[HSE06 hybrid DFT] A15 Nb3Te: calculated band gap = 0.00 eV; vs measured: band gap = 0 eV (A15, a metal, no gap)
[PET-MAD-S 1.6 (machine-learned potential)] ZrTl3Cd3 in R-3m, 1 + 1 superlattice: elastic Debye temperature = 178.0 K
[AM05] HfFeAg4 intermetallic in F-43m (remark: doubtful: it includes the strain energy of another functional's geometry): energy of formation = 0.38 eV/atom
[PBEsol+DMFT] tantalum titanium silicide (TaTiSi) in P4/mbm, 1 + 1 superlattice: largest lasting moment of a d shell in the paramagnet = 0.117 μB, largest instantaneous moment of a d shell = 1.619 μB, mass enhancement of the quasiparticles = 1.103